PET-OMat-S (machine-learned potential) predicts that FeCo2Pt (P4/mmm) has an elastic tensor component C44 of 131.5 GPa and a Poisson's ratio νH in the Hill approximation of 0.236.

HSE06 gives Hg2GeSiP4 (I-4) an elastic tensor component C44 of 59.18 GPa, a Poisson's ratio νH in the Hill approximation of 0.259, a longitudinal wave speed cL in a polycrystal of 4.815 km/s, a vt (polycrystal) of 2.745 km/s and a Debye characteristic temperature from elastic data of 325.7 K.

SevenNet-0 (machine-learned potential) predicts that CaAg2S2 (P-3m1) has an elastic tensor component C44 of 23.55 GPa, a Poisson's ratio νH in the Hill approximation of 0.351, a longitudinal wave speed cL in a polycrystal of 4.053 km/s, a vt (polycrystal) of 1.944 km/s and a Debye characteristic temperature from elastic data of 235.1 K.

PET-MAD-S 1.6 (machine-learned potential) gives Y5AgIn4 (P4/mmm) an elastic tensor component C44 of 40.20 GPa, a Poisson's ratio νH in the Hill approximation of 0.289, a longitudinal wave speed cL in a polycrystal of 3.866 km/s, a vt (polycrystal) of 2.107 km/s and a Debye characteristic temperature from elastic data of 235.8 K.

PET-OMat-S (machine-learned potential) predicts that NaLaTl2I6 (R3) has an elastic tensor component C44 of 5.07 GPa and a Poisson's ratio νH in the Hill approximation of 0.344.

MACE-MPA-0 (machine-learned potential) gives Cu2PtNiAl4 (P4/mmm) an elastic tensor component C44 of 84.07 GPa, a Γ-point frequency of the computational cell's topmost phonon branch of 352.2 cm^-1, a ΔE_mix vs. P4/mmm Pt3NiAl4 and P4/mmm Cu3NiAl4 of -20.95 meV per atom, a Poisson's ratio νH in the Hill approximation of 0.394, a longitudinal wave speed cL in a polycrystal of 5.152 km/s and a vt (polycrystal) of 2.152 km/s.

Stillinger-Weber (force field) gives HgZn2S2Se (R3m) an elastic tensor component C44 of 25.05 GPa, a Poisson's ratio νH in the Hill approximation of 0.348, a longitudinal wave speed cL in a polycrystal of 4.347 km/s, a vt (polycrystal) of 2.097 km/s and a Debye characteristic temperature from elastic data of 249.2 K.

CHGNet 0.3.0 (machine-learned potential) predicts that Y2NiZnO6 (R-3) has an elastic tensor component C44 of 46.77 GPa, a Poisson's ratio νH in the Hill approximation of 0.369, a longitudinal wave speed cL in a polycrystal of 6.072 km/s, a vt (polycrystal) of 2.765 km/s and a Debye characteristic temperature from elastic data of 416.1 K.

PET-OMat-S (machine-learned potential) gives ZrTiSn (I4/mmm) an elastic tensor component C44 of 58.76 GPa and a Poisson's ratio νH in the Hill approximation of 0.293.

MACE-MPA-0 (machine-learned potential) predicts that Co4NiCu (P3m1) has an elastic tensor component C44 of 64.93 GPa, a Poisson's ratio νH in the Hill approximation of 0.309, a longitudinal wave speed cL in a polycrystal of 5.769 km/s, a vt (polycrystal) of 3.030 km/s and a Debye characteristic temperature from elastic data of 452.6 K.

MACE-MPA-0 (machine-learned potential) predicts that Ca3Bi2Sb (P63/mcm) has an elastic tensor component C44 of 15.47 GPa, a Poisson's ratio νH in the Hill approximation of 0.267, a longitudinal wave speed cL in a polycrystal of 3.477 km/s, a vt (polycrystal) of 1.960 km/s and a Debye characteristic temperature from elastic data of 199.1 K.

SevenNet-l3i5 (machine-learned potential) predicts that YPt2Ga (P63/mmc) has an elastic tensor component C44 of 38.07 GPa, a Poisson's ratio νH in the Hill approximation of 0.389, a longitudinal wave speed cL in a polycrystal of 3.659 km/s, a vt (polycrystal) of 1.559 km/s and a Debye characteristic temperature from elastic data of 196.3 K.